Within r²SCAN+rVV10 on rescaled r²SCAN geometries, Ar at a vacancy trap on the C sublattice of Ti2AlC (space group P63/mmc, No. 194) (remark: not checked against measurements) is found to have a common logarithm of the vacancy content per matrix atom that puts half of the Ar in Ar–vacancy complexes at 100 °C of -6.5, a common logarithm of the vacancy content per matrix atom that puts half of the Ar in Ar–vacancy complexes at 400 °C of -3.7 and a common logarithm of the vacancy content per matrix atom that puts half of the Ar in Ar–vacancy complexes at 800 °C of -2.5. Within r²SCAN+rVV10 on rescaled r²SCAN geometries, Ar at a vacancy trap on the Al sublattice of AuAl2 (space group Fm-3m, No. 225) (remark: not checked against measurements) is found to have a common logarithm of the vacancy content per matrix atom that puts half of the Ar in Ar–vacancy complexes at 100 °C of -39.7, a common logarithm of the vacancy content per matrix atom that puts half of the Ar in Ar–vacancy complexes at 400 °C of -22.1 and a common logarithm of the vacancy content per matrix atom that puts half of the Ar in Ar–vacancy complexes at 800 °C of -13.9. Ar trapped at a vacancy of Ti in TiSi2 (space group Cmcm) was studied in PBEsol on rescaled r²SCAN geometries (remark: not checked against measurements; the lowest interstitial has a host atom off its site, which may take a high barrier to reach; the small cell strains the interstitial, raising its energy), where its common logarithm of the vacancy content per matrix atom that puts half of the Ar in Ar–vacancy complexes at 100 °C equals -62.2, its common logarithm of the vacancy content per matrix atom that puts half of the Ar in Ar–vacancy complexes at 400 °C equals -34.5 and its common logarithm of the vacancy content per matrix atom that puts half of the Ar in Ar–vacancy complexes at 800 °C equals -21.6. Within r2SCAN, Ar at a vacancy trap on the Ti sublattice of TiSi (space group Pnma, No. 62) (remark: not checked against measurements; the small cell strains the interstitial, raising its energy) is found to have a common logarithm of the vacancy content per matrix atom that puts half of the Ar in Ar–vacancy complexes at 100 °C of -61.4, a common logarithm of the vacancy content per matrix atom that puts half of the Ar in Ar–vacancy complexes at 400 °C of -34.3 and a common logarithm of the vacancy content per matrix atom that puts half of the Ar in Ar–vacancy complexes at 800 °C of -21.8.